Simulation summary

Task: estimate the r2SCAN+rVV10 result for a Ta interstitial defect (Ta_i) in α-MoTe2 (remark: this charge state isn't settled).
Answer: Bader charge of the Ta atom (defect charge +1) 1.15 e